{"compound": "amorphous indium gallium zinc oxide with an atomic ratio of In:Ga:Zn = 1:4:1", "system": "O atom (neighbours Ga at 1.84 Å (which has 4 O), Ga at 1.89 Å (3 O), In at 2.13 Å (6 O); 3.03 Å from the defect) at an O vacancy (charge +1; the missing O was bonded to 1 In and 2 Ga; nearest metals Ga at 1.8 Å, Ga at 2.0 Å, In at 3.1 Å, Ga at 3.2 Å and Zn at 3.3 Å)", "method": "LAK on r²SCAN geometries", "remark": "a learned potential made the glass; this form is never the stable one in HSE06", "net s spin on the atom (in its PAW sphere) [electrons]": 0.007, "net p spin on the atom (in its PAW sphere) [electrons]": 0.064}
{"compound": "amorphous indium gallium zinc oxide with an atomic ratio of In:Ga:Zn = 1:3:2", "system": "Ga atom (neighbours O at 1.81, 1.83, 1.87 and 1.90 Å; nearest metal Zn at 3.04 Å; 4.14 Å from the defect) at an O vacancy (charge +1; the missing O was bonded to 1 In, 1 Ga and 1 Zn; nearest metals Ga at 1.7 Å, Zn at 2.0 Å, In at 2.5 Å, Ga at 3.1 Å and In at 3.4 Å)", "method": "DFT (r2SCAN)", "remark": "a learned potential made the glass; this form is never the stable one in HSE06", "net s spin on the atom (in its PAW sphere) [electrons]": 0.003, "net p spin on the atom (in its PAW sphere) [electrons]": 0.005, "net d spin on the atom (in its PAW sphere) [electrons]": 0.002}
{"compound": "non-crystalline Ga-Zn oxide of metal composition Ga:Zn = 1:1", "system": "Zn atom (neighbours O at 1.85 and 2.00 Å; nearest metal Ga at 2.71 Å; 2.17 Å from the defect) with the most spin in its sphere at an O vacancy (charge +1; the missing O was bonded to 2 Ga and 1 Zn; nearest metals Ga at 1.9 Å, Zn at 2.2 Å, Ga at 2.9 Å, Ga at 3.0 Å and Ga at 3.6 Å)", "method": "HSE06 on r²SCAN geometries", "remark": "a learned potential made the glass; this form is never the stable one in HSE06", "net s spin on the atom (in its PAW sphere) [electrons]": 0.086, "net p spin on the atom (in its PAW sphere) [electrons]": 0.068, "net d spin on the atom (in its PAW sphere) [electrons]": 0.002}
{"compound": "a-InGaZnO4 (cooling rate 3 K/ps)", "system": "Ga atom (neighbours O at 1.83, 1.88, 1.88 and 1.88 Å; nearest metal In at 3.18 Å; 2.4 Å from the defect) at interstitial H (charge 0; as H on metal; nearest metals Zn at 1.8 Å, Ga at 2.1 Å, Ga at 2.4 Å, Ga at 2.6 Å and Ga at 3.3 Å)", "method": "DFT (r2SCAN)", "remark": "a learned potential made the glass; the structure isn't a minimum in HSE06; this form is never the stable one in HSE06", "net s spin on the atom (in its PAW sphere) [electrons]": -0.002, "net p spin on the atom (in its PAW sphere) [electrons]": -0.005, "net d spin on the atom (in its PAW sphere) [electrons]": 0.000}
{"compound": "amorphous indium gallium zinc oxide with an atomic ratio of In:Ga:Zn = 3:1:1", "system": "In atom (neighbours O at 2.07, 2.17, 2.18, 2.19 and 2.40 Å; H at 1.91 Å; nearest metal Zn at 3.05 Å; 1.91 Å from the defect) at interstitial H (charge 0; as H on metal; nearest metals In at 1.9 Å, Ga at 2.0 Å, Zn at 2.4 Å, In at 3.5 Å and Zn at 3.6 Å)", "method": "HSE06 on r²SCAN geometries", "remark": "a learned potential made the glass; the structure isn't a minimum in HSE06; this form is never the stable one in HSE06", "net s spin on the atom (in its PAW sphere) [electrons]": -0.012, "net p spin on the atom (in its PAW sphere) [electrons]": -0.002, "net d spin on the atom (in its PAW sphere) [electrons]": 0.019}
{"compound": "a-Ga2O3", "system": "Ga atom (neighbours O at 1.84, 1.87, 1.90, 2.00 and 2.10 Å; nearest metal Ga at 2.91 Å; 1.99 Å from the defect) at an O vacancy (charge +1; the missing O was bonded to 3 Ga; nearest metals Ga at 1.7 Å, Ga at 2.0 Å, Ga at 2.3 Å, Ga at 3.1 Å and Ga at 3.2 Å)", "method": "LAK on r²SCAN geometries", "remark": "a learned potential made the glass; this form is never the stable one in HSE06", "net s spin on the atom (in its PAW sphere) [electrons]": 0.003, "net p spin on the atom (in its PAW sphere) [electrons]": 0.006, "net d spin on the atom (in its PAW sphere) [electrons]": 0.008}
{"compound": "non-crystalline Ga-Zn oxide of metal composition Ga:Zn = 1:2", "system": "Ga atom (neighbours O at 1.84, 1.85 and 1.89 Å; nearest metal Zn at 2.61 Å; 1.78 Å from the defect) with the most spin in its sphere at an O vacancy (charge +1; the missing O was bonded to 1 Ga and 2 Zn; nearest metals Zn at 1.6 Å, Ga at 1.8 Å, Zn at 2.4 Å, Ga at 3.2 Å and Zn at 3.4 Å)", "method": "HSE06 on r²SCAN geometries", "remark": "a learned potential made the glass; this form is never the stable one in HSE06", "net s spin on the atom (in its PAW sphere) [electrons]": 0.076, "net p spin on the atom (in its PAW sphere) [electrons]": 0.097, "net d spin on the atom (in its PAW sphere) [electrons]": 0.013}
{"compound": "amorphous In-Ga oxide (In:Ga = 1:2)", "system": "O atom (neighbours Ga at 2.03 Å (which has 5 O), Ga at 2.07 Å (4 O), In at 2.13 Å (5 O), In at 2.24 Å (4 O); 2.48 Å from the defect) at an O vacancy holding one H (charge 0; as H on metal; the missing O was bonded to 3 In and 1 Ga; nearest metals Ga at 1.8 Å, In at 2.2 Å, In at 2.4 Å, In at 2.8 Å and Ga at 3.0 Å)", "method": "DFT (r2SCAN)", "remark": "a learned potential made the glass; this form is never the stable one in HSE06", "net s spin on the atom (in its PAW sphere) [electrons]": 0.006, "net p spin on the atom (in its PAW sphere) [electrons]": 0.046}
{"compound": "non-crystalline In-Zn oxide of metal composition In:Zn = 1:3", "system": "Zn atom (neighbours O at 1.89, 1.90 and 1.95 Å; H at 1.74 Å; nearest metal Zn at 2.70 Å; 1.74 Å from the defect) at interstitial H (charge 0; as H on metal; nearest metals Zn at 1.7 Å, Zn at 1.9 Å, In at 2.1 Å, In at 2.7 Å and Zn at 3.1 Å)", "method": "HSE06 on r²SCAN geometries", "remark": "a learned potential made the glass; the structure isn't a minimum in HSE06; this form is never the stable one in HSE06", "net s spin on the atom (in its PAW sphere) [electrons]": -0.007, "net p spin on the atom (in its PAW sphere) [electrons]": 0.019, "net d spin on the atom (in its PAW sphere) [electrons]": 0.042}
{"compound": "amorphous indium gallium zinc oxide with an atomic ratio of In:Ga:Zn = 2:1:3", "system": "O atom (neighbours Zn at 2.06 Å (which has 4 O), In at 2.20 Å (5 O), In at 2.24 Å (5 O), In at 2.53 Å (6 O), In at 2.54 Å (6 O); 2.89 Å from the defect) at an O vacancy holding one H (charge 0; as H on metal; the missing O was bonded to 2 In, 1 Ga and 1 Zn; nearest metals In at 1.7 Å, In at 1.8 Å, Ga at 2.5 Å, Zn at 2.6 Å and Zn at 3.2 Å)", "method": "HSE06 on r²SCAN geometries", "remark": "a learned potential made the glass; this form is never the stable one in HSE06", "net s spin on the atom (in its PAW sphere) [electrons]": 0.004, "net p spin on the atom (in its PAW sphere) [electrons]": 0.053}
{"compound": "non-crystalline In-Zn oxide of metal composition In:Zn = 1:1", "system": "O atom (neighbours Zn at 1.98 Å (which has 5 O), Zn at 2.02 Å (4 O), Zn at 2.02 Å (4 O), In at 2.16 Å (5 O); 2.42 Å from the defect) at interstitial H (charge 0; as H on metal; nearest metals Zn at 1.7 Å, In at 2.1 Å, In at 2.4 Å, In at 3.0 Å and In at 3.3 Å)", "method": "LAK on r²SCAN geometries", "remark": "a learned potential made the glass; the structure isn't a minimum in HSE06; this form is never the stable one in HSE06", "net s spin on the atom (in its PAW sphere) [electrons]": 0.004, "net p spin on the atom (in its PAW sphere) [electrons]": 0.142}
{"compound": "non-crystalline Ga-Zn oxide of metal composition Ga:Zn = 1:5", "system": "Zn atom (neighbours O at 1.94, 1.95 and 2.02 Å; nearest metal Zn at 2.76 Å; 1.75 Å from the defect) at an O vacancy (charge +1; the missing O was bonded to 4 Zn; nearest metals Zn at 1.8 Å, Zn at 1.9 Å, Zn at 2.4 Å, Zn at 3.0 Å and Zn at 3.1 Å)", "method": "DFT (r2SCAN)", "remark": "a learned potential made the glass; this form is never the stable one in HSE06", "net s spin on the atom (in its PAW sphere) [electrons]": 0.048, "net p spin on the atom (in its PAW sphere) [electrons]": 0.049, "net d spin on the atom (in its PAW sphere) [electrons]": 0.010}
{"compound": "amorphous In-Zn oxide (In:Zn = 1:5)", "system": "O atom (neighbours Zn at 1.91 Å (which has 4 O), Zn at 1.91 Å (4 O), In at 2.07 Å (6 O); H at 2.29 Å; 2.29 Å from the defect) at interstitial H (charge 0; as H on metal; nearest metals Zn at 1.8 Å, In at 2.0 Å, Zn at 2.8 Å, Zn at 2.9 Å and Zn at 3.0 Å)", "method": "HSE06 on r²SCAN geometries", "remark": "a learned potential made the glass; the structure isn't a minimum in HSE06; this form is never the stable one in HSE06", "net s spin on the atom (in its PAW sphere) [electrons]": 0.005, "net p spin on the atom (in its PAW sphere) [electrons]": 0.124}
{"compound": "amorphous indium gallium zinc oxide with an atomic ratio of In:Ga:Zn = 1:3:6", "system": "Zn atom (neighbours O at 1.88, 1.92, 2.00 and 2.00 Å; nearest metal Ga at 2.81 Å; 4.59 Å from the defect) at an O vacancy (charge +1; the missing O was bonded to 2 Ga and 1 Zn; nearest metals Ga at 1.6 Å, Ga at 1.8 Å, Zn at 2.5 Å, Ga at 3.4 Å and Zn at 3.5 Å)", "method": "LAK on r²SCAN geometries", "remark": "a learned potential made the glass; this form is never the stable one in HSE06", "net s spin on the atom (in its PAW sphere) [electrons]": 0.001, "net p spin on the atom (in its PAW sphere) [electrons]": 0.003, "net d spin on the atom (in its PAW sphere) [electrons]": 0.003}
{"compound": "non-crystalline Ga-Zn oxide of metal composition Ga:Zn = 5:1", "system": "O atom (neighbours Ga at 1.77 Å (which has 4 O), Ga at 1.85 Å (4 O); 2.72 Å from the defect) at an O vacancy holding one H (charge 0; as H on metal; the missing O was bonded to 3 Ga; nearest metals Ga at 1.7 Å, Ga at 2.2 Å, Ga at 2.3 Å, Zn at 3.2 Å and Ga at 3.5 Å)", "method": "HSE06 on r²SCAN geometries", "remark": "a learned potential made the glass; this form is never the stable one in HSE06", "net s spin on the atom (in its PAW sphere) [electrons]": 0.003, "net p spin on the atom (in its PAW sphere) [electrons]": 0.039}
{"compound": "non-crystalline Ga-Zn oxide of metal composition Ga:Zn = 2:1", "system": "O atom (neighbours Ga at 1.89 Å (which has 3 O), Ga at 1.89 Å (4 O), Ga at 1.89 Å (3 O); 2.65 Å from the defect) at an O vacancy holding one H (charge 0; as H on metal; the missing O was bonded to 2 Ga and 1 Zn; nearest metals Zn at 1.9 Å, Ga at 2.0 Å, Ga at 2.5 Å, Ga at 2.7 Å and Ga at 3.2 Å)", "method": "LAK on r²SCAN geometries", "remark": "a learned potential made the glass; this form is never the stable one in HSE06", "net s spin on the atom (in its PAW sphere) [electrons]": 0.008, "net p spin on the atom (in its PAW sphere) [electrons]": 0.086}
{"compound": "amorphous indium gallium zinc oxide with an atomic ratio of In:Ga:Zn = 10:1:1", "system": "In atom (neighbours O at 2.13, 2.14, 2.16, 2.23 and 2.23 Å; nearest metal Zn at 3.09 Å; 2.7 Å from the defect) at an O vacancy (charge +1; the missing O was bonded to 4 In; nearest metals In at 2.2 Å, In at 2.3 Å, In at 2.4 Å and In at 2.7 Å)", "method": "HSE06 on r²SCAN geometries", "remark": "a learned potential made the glass; it may ionize in a larger cell; this form is never the stable one in HSE06", "net s spin on the atom (in its PAW sphere) [electrons]": 0.011, "net p spin on the atom (in its PAW sphere) [electrons]": 0.001, "net d spin on the atom (in its PAW sphere) [electrons]": 0.000}
{"compound": "amorphous indium gallium zinc oxide with an atomic ratio of In:Ga:Zn = 5:1:3", "system": "O atom (neighbours Zn at 1.96 Å (which has 4 O), In at 2.09 Å (6 O), In at 2.17 Å (3 O), In at 2.55 Å (6 O); 4.23 Å from the defect) at an O vacancy holding one H (charge 0; as H on metal; the missing O was bonded to 2 In, 1 Ga and 1 Zn; nearest metals Ga at 2.0 Å, In at 2.1 Å, In at 2.2 Å, Zn at 2.4 Å and In at 3.4 Å)", "method": "DFT (r2SCAN)", "remark": "a learned potential made the glass; this form is never the stable one in HSE06", "net s spin on the atom (in its PAW sphere) [electrons]": 0.003, "net p spin on the atom (in its PAW sphere) [electrons]": 0.052}
{"compound": "non-crystalline In-Zn oxide of metal composition In:Zn = 2:1", "system": "H atom (neighbours In at 1.91 Å (which has 3 O), Zn at 1.99 Å (4 O), Zn at 2.07 Å (4 O); nearest O at 2.47 and 2.48 Å) at an O vacancy holding one H (charge 0; as H on metal; the missing O was bonded to 3 In; nearest metals In at 2.0 Å, In at 2.0 Å, In at 2.7 Å, In at 3.4 Å and In at 3.5 Å)", "method": "HSE06 on r²SCAN geometries", "remark": "a learned potential made the glass; it may ionize in a larger cell; this form is never the stable one in HSE06", "net s spin on the atom (in its PAW sphere) [electrons]": 0.012}
{"compound": "non-crystalline In-Ga oxide of metal composition In:Ga = 1:5", "system": "O atom (neighbours Ga at 1.89 Å (which has 3 O), Ga at 1.91 Å (5 O), In at 2.04 Å (6 O); 3.63 Å from the defect) at an O vacancy holding one H (charge 0; as H on metal; the missing O was bonded to 3 Ga; nearest metals Ga at 1.9 Å, Ga at 1.9 Å, Ga at 2.0 Å, Ga at 3.1 Å and Ga at 3.6 Å)", "method": "HSE06 on r²SCAN geometries", "remark": "a learned potential made the glass; this form is never the stable one in HSE06", "net s spin on the atom (in its PAW sphere) [electrons]": 0.008, "net p spin on the atom (in its PAW sphere) [electrons]": 0.049}
{"compound": "amorphous indium gallium zinc oxide with an atomic ratio of In:Ga:Zn = 5:1:6", "system": "O atom (neighbours Zn at 1.95 Å (which has 4 O), Zn at 1.95 Å (4 O), Zn at 2.02 Å (4 O), In at 2.26 Å (6 O); 2.46 Å from the defect) at an O vacancy holding two H (charge +1; as two H on metals; the missing O was bonded to 2 In and 1 Ga; nearest metals Ga at 1.7 Å, In at 2.1 Å, Zn at 3.1 Å, In at 3.3 Å and Zn at 3.3 Å)", "method": "HSE06 on r²SCAN geometries", "remark": "a learned potential made the glass; the structure isn't a minimum in HSE06; this form is never the stable one in HSE06", "net s spin on the atom (in its PAW sphere) [electrons]": 0.006, "net p spin on the atom (in its PAW sphere) [electrons]": 0.094}
{"compound": "amorphous In-Ga-Zn oxide (In:Ga:Zn = 1:1:2)", "system": "O atom (neighbours Ga at 1.85 Å (which has 4 O), Zn at 1.89 Å (4 O), In at 2.10 Å (4 O); 3.13 Å from the defect) at an O vacancy (charge +1; the missing O was bonded to 1 In, 1 Ga and 1 Zn; nearest metals Ga at 1.6 Å, In at 2.0 Å, Zn at 2.4 Å, Zn at 3.2 Å and Zn at 3.3 Å)", "method": "DFT (r2SCAN)", "remark": "a learned potential made the glass; this form is never the stable one in HSE06", "net s spin on the atom (in its PAW sphere) [electrons]": 0.005, "net p spin on the atom (in its PAW sphere) [electrons]": 0.046}
{"compound": "amorphous indium gallium zinc oxide with an atomic ratio of In:Ga:Zn = 2:1:1", "system": "O atom (neighbours Zn at 1.90 Å (which has 3 O), Zn at 2.01 Å (4 O), In at 2.11 Å (4 O), In at 2.33 Å (6 O); 2.67 Å from the defect) at an O vacancy (charge +1; the missing O was bonded to 2 In and 2 Zn; nearest metals In at 2.1 Å, Zn at 2.2 Å, In at 2.3 Å, Zn at 2.5 Å and Zn at 3.5 Å)", "method": "DFT (r2SCAN)", "remark": "a learned potential made the glass; it may ionize in a larger cell; this form is never the stable one in HSE06", "net s spin on the atom (in its PAW sphere) [electrons]": 0.008, "net p spin on the atom (in its PAW sphere) [electrons]": 0.049}
{"compound": "amorphous indium gallium zinc oxide with an atomic ratio of In:Ga:Zn = 1:2:1", "system": "Ga atom (neighbours O at 1.78, 1.79 and 1.89 Å; nearest metal Zn at 2.73 Å; 1.83 Å from the defect) at an O vacancy holding one H (charge 0; as H on metal; the missing O was bonded to 1 In and 2 Ga; nearest metals In at 1.5 Å, Ga at 1.8 Å, Zn at 2.3 Å, Ga at 2.8 Å and Zn at 3.7 Å)", "method": "DFT (r2SCAN)", "remark": "a learned potential made the glass; this form is never the stable one in HSE06", "net s spin on the atom (in its PAW sphere) [electrons]": 0.025, "net p spin on the atom (in its PAW sphere) [electrons]": 0.063, "net d spin on the atom (in its PAW sphere) [electrons]": 0.017}